Calculated properties

ilmenite-type ZnGeO3 (space group R-3), Cr_{Ge} defect, substituted fraction x = 1/8 by r2SCAN meta-GGA => net μ_spin per cell 2 μB, maximum local spin moment 1.911 μB
Ba3SrTa2O9 (space group P-3m1), C_{O} defect (6-fold site), doped with 3.7% carbon by DFT (PBEsol) => net μ_spin per cell 2 μB
Ba8AgAs5 (space group I-4), Ag_{As}^× defect (site 2 of 2), 28-atom simulation cell by vdW-DF-C09 (remark: doubtful: the moment doesn't fit the electron count, so bands are partly filled on this k-mesh) => net μ_spin per cell 1.669 μB, maximum local spin moment 0.167 μB
Ag3CuCo2Sn2 (space group R-3m), Vac_{Sn}^× defect, 32-atom simulation cell by r2SCAN meta-GGA (remark: doubtful) => net μ_spin per cell 13.24 μB
NiCo2O4 (space group Imma), neutral Ni-on-Co antisite (6-fold site), 28-atom cell by HSE06 hybrid DFT (remark: doubtful) => net μ_spin per cell 7 μB, maximum local spin moment 2.693 μB
ZnO (space group P3m1), Ag_{Zn} defect (site 6 of 6), doped with 16.7% silver by DFT (PBEsol) => net μ_spin per cell 1 μB, maximum local spin moment 0.499 μB
CoNiCuSi (space group F-43m), Mn_{Co} defect, substituted fraction x = 1/8 by DFT (PBEsol) (remark: doubtful) => net μ_spin per cell 0.000 μB, maximum local spin moment 0.000 μB
cubic BAs, Pd_{B} defect, substituted fraction x = 1/27 by HSE12s (remark: doubtful) => net μ_spin per cell 0.250 μB, maximum local spin moment 0.043 μB
CdS (space group Cm), P_{S} defect (site 4 of 6), substituted fraction x = 1/24 by DFT (PBEsol) (remark: doubtful: the moment doesn't fit the electron count, so bands are partly filled on this k-mesh) => net μ_spin per cell 0.556 μB, maximum local spin moment 0.178 μB
BiB2O4F (space group P3_2), Ge_{B} defect (next to 1 F and 3 O), substituted fraction x = 1/6 by AM05 => net μ_spin per cell 1 μB, maximum local spin moment 0.391 μB
CdInGaO4 (space group Cm), N substituting for O (next to 2 Cd, 1 Ga and 1 In), 1 in 16 by r²SCAN+D3(BJ)-ATM => net μ_spin per cell 1 μB, maximum local spin moment 0.638 μB
ε-InSe (space group P-6m2), Al substituting for Se (site 1 of 2), 1 in 16 by rVV10 (remark: doubtful: the moment doesn't fit the electron count, so bands are partly filled on this k-mesh) => net μ_spin per cell 0.556 μB, maximum local spin moment 0.109 μB